When an O atom (neighbours Ga at 1.86 Å (which has 4 O), Ga at 1.98 Å (5 O), In at 2.18 Å (6 O), In at 2.26 Å (5 O); 3.97 Å from the defect) at an O vacancy (charge 0; the missing O was bonded to 2 In and 1 Ga; nearest metals In at 1.7 Å, In at 1.9 Å, Ga at 2.6 Å, Ga at 3.1 Å and Ga at 3.4 Å) in amorphous In-Ga-Zn oxide (In:Ga:Zn = 3:2:1) is calculated with HSE06 on r2SCAN geometries (remark: such values missed their lab check; a learned potential made the glass), the ¹⁷O QCC (C_Q) is -2.10 MHz and the EFG asymmetry parameter η is 0.59. When an O atom (bonded to 2 Ga and 1 Zn; 4.00 Å from the defect) at an O vacancy with one H 2.8 Å away (charge -1; as H on metal; the missing O was bonded to 2 Ga and 1 Zn; the metals nearest to the vacant site are Ga at 1.5 Å, Ga at 1.5 Å, Zn at 2.6 Å, Ga at 3.5 Å and Zn at 3.5 Å) in amorphous ternary oxide containing gallium and zinc in a mole ratio of 2 to 1 is calculated with HSE06 on r2SCAN geometries (remark: such values missed their lab check; a learned potential made the glass; metals trap two of the electrons), the ¹⁷O QCC (C_Q) is 6.16 MHz. We ran LAK on r2SCAN geometries on an O atom (bonded to 1 Ga and 3 Zn at 1.88 to 2.09 Å) in amorphous indium gallium zinc oxide with an atomic ratio of In:Ga:Zn = 1:3:6 (sample 5, generated by quenching, no defect introduced) (remark: such values missed their lab check; a learned potential made the glass) and found that its ¹⁷O QCC (C_Q) is 2.69 MHz. We ran LAK on r2SCAN geometries on an O atom (bonded to 2 Ga and 1 Zn at 1.86 to 2.04 Å) in amorphous ternary oxide containing gallium and zinc in a mole ratio of 1 to 5 (sample 6, generated by quenching, no defect introduced) (remark: such values missed their lab check; a learned potential made the glass) and found that its ¹⁷O QCC (C_Q) is 4.14 MHz. When an O atom (bonded to 2 In and 2 Zn; 2.95 Å from the defect) at an O vacancy holding two H (charge 0; as two H on metals; the missing O was bonded to 1 Ga and 3 Zn; nearest metals Zn at 1.9 Å, Zn at 2.0 Å, Zn at 2.5 Å, Ga at 3.2 Å and Zn at 3.3 Å) in amorphous indium gallium zinc oxide with an atomic ratio of In:Ga:Zn = 2:1:3 is calculated with r²SCAN (remark: such values missed their lab check; a learned potential made the glass), the ¹⁷O QCC (C_Q) is 2.24 MHz and the EFG asymmetry parameter η is 0.48. We ran r²SCAN on an O atom (bonded to 3 In and 1 Zn; 3.46 Å from the defect) at interstitial H (charge -1; as a hydroxyl; nearest metals Zn at 2.2 Å, In at 2.3 Å, In at 2.6 Å, In at 2.8 Å and In at 3.4 Å) in amorphous ternary oxide containing indium and zinc in a mole ratio of 5 to 1 (remark: such values missed their lab check; a learned potential made the glass; it may ionize in a larger cell; metals trap two of the electrons, and in HSE06 such forms are almost never as stable as charge +1) and found that its ¹⁷O QCC (C_Q) is -1.12 MHz and its EFG asymmetry parameter η is 0.83. When an O atom (bonded to 1 In, 1 Ga and 2 Zn; 2.58 Å from the defect) at interstitial H (charge -1; as H on metal; nearest metals Ga at 1.7 Å, Zn at 1.9 Å, Zn at 2.6 Å, Ga at 3.1 Å and Ga at 3.3 Å) in amorphous In-Ga-Zn oxide (In:Ga:Zn = 1:4:1) is calculated with LAK on r2SCAN geometries (remark: such values missed their lab check; a learned potential made the glass; usually not the lowest form at this charge; the sign means little, as η is near 1), the ¹⁷O QCC (C_Q) is -3.00 MHz. When an O atom (bonded to 1 Ga and 2 Zn; 3.86 Å from the defect) at interstitial H (charge +1; as a hydroxyl; nearest metals Zn at 2.4 Å, Zn at 2.5 Å, Zn at 2.5 Å, Ga at 3.0 Å and Zn at 3.0 Å) in amorphous ternary oxide containing gallium and zinc in a mole ratio of 1 to 1 is calculated with r²SCAN (remark: such values missed their lab check; a learned potential made the glass), the ¹⁷O QCC (C_Q) is 5.20 MHz and the EFG asymmetry parameter η is 0.38. We ran HSE06 on r2SCAN geometries on an O atom (bonded to 1 In and 2 Ga; 2.26 Å from the defect) at interstitial H (charge -1; as a hydroxyl; nearest metals Ga at 2.4 Å, In at 2.8 Å, Ga at 2.9 Å, Ga at 3.1 Å and Ga at 3.4 Å) in amorphous In-Ga oxide (In:Ga = 1:2) (remark: such values missed their lab check; a learned potential made the glass; metals trap two of the electrons, and in HSE06 such forms are almost never as stable as charge +1) and found that its ¹⁷O QCC (C_Q) is 5.44 MHz. We ran r²SCAN on an O atom (neighbours Zn at 1.89 Å (which has 4 O), Zn at 1.96 Å (4 O), In at 2.14 Å (5 O); 2.31 Å from the defect) at an O vacancy (charge +2; the missing O was bonded to 2 In and 2 Zn; nearest metals Zn at 2.3 Å, In at 2.3 Å, In at 2.3 Å, Zn at 2.8 Å and Zn at 3.2 Å) in amorphous indium gallium zinc oxide with an atomic ratio of In:Ga:Zn = 1:1:2 (remark: such values missed their lab check; a learned potential made the glass) and found that its ¹⁷O QCC (C_Q) is 3.38 MHz and its EFG asymmetry parameter η is 0.28. We ran LAK on r2SCAN geometries on an O atom (bonded to 2 Ga and 1 Zn; 2.92 Å from the defect) at interstitial H (charge -1; as H on metal; nearest metals Zn at 1.6 Å, Zn at 1.8 Å, In at 2.6 Å, Ga at 3.1 Å and Ga at 3.4 Å) in amorphous In-Ga-Zn oxide (In:Ga:Zn = 2:3:1) (remark: such values missed their lab check; a learned potential made the glass; usually not the lowest form at this charge; includes a lasting rearrangement of the glass) and found that its ¹⁷O QCC (C_Q) is 3.43 MHz. We ran r²SCAN on an O atom (bonded to 3 Ga; 3.81 Å from the defect) at an O vacancy (charge +2; the missing O was bonded to 3 Ga; nearest metals Ga at 2.3 Å, Ga at 2.3 Å, Ga at 2.9 Å, Ga at 3.0 Å and Zn at 3.3 Å) in amorphous ternary oxide containing gallium and zinc in a mole ratio of 5 to 1 (remark: such values missed their lab check; a learned potential made the glass; includes a lasting rearrangement of the glass) and found that its ¹⁷O QCC (C_Q) is 6.84 MHz and its EFG asymmetry parameter η is 0.19. When an O atom (bonded to 1 In and 2 Ga; 2.90 Å from the defect) at an O vacancy holding one H (charge +1; as H on metal; the missing O was bonded to 2 In and 2 Ga; nearest metals Ga at 1.9 Å, In at 2.3 Å, Ga at 2.4 Å, In at 2.5 Å and Ga at 3.4 Å) in amorphous ternary oxide containing indium and gallium in a mole ratio of 3 to 1 is calculated with LAK on r2SCAN geometries (remark: such values missed their lab check; a learned potential made the glass; the structure isn't a minimum in HSE06; includes a lasting rearrangement of the glass), the ¹⁷O QCC (C_Q) is 3.46 MHz. When an O atom (bonded to 1 In and 3 Zn; 3.97 Å from the defect) at interstitial H (charge +1; as a hydroxyl; nearest metals Zn at 2.4 Å, Zn at 2.5 Å, Zn at 2.6 Å, In at 2.7 Å and Zn at 3.0 Å) in amorphous ternary oxide containing indium and zinc in a mole ratio of 1 to 2 is calculated with LAK on r2SCAN geometries (remark: such values missed their lab check; a learned potential made the glass), the ¹⁷O QCC (C_Q) is 2.63 MHz. When an O atom (bonded to 2 In and 1 Ga at 1.85 to 2.13 Å) in amorphous indium gallium zinc oxide with an atomic ratio of In:Ga:Zn = 3:1:1 (sample 5, generated by quenching, no defect introduced) is calculated with r2SCAN with semicore states (remark: such values missed their lab check; a learned potential made the glass; the sign means little, as η is near 1), the ¹⁷O QCC (C_Q) is -3.57 MHz. We ran HSE06 on r2SCAN geometries on an O atom (bonded to 1 In, 1 Ga and 1 Zn; 2.66 Å from the defect) at interstitial H (charge -1; as H on metal; nearest metals In at 1.7 Å, Ga at 2.5 Å, Ga at 3.1 Å, Ga at 3.1 Å and In at 3.2 Å) in amorphous indium gallium zinc oxide with an atomic ratio of In:Ga:Zn = 1:2:1 (remark: such values missed their lab check; a learned potential made the glass; usually not the lowest form at this charge) and found that its ¹⁷O QCC (C_Q) is 4.46 MHz.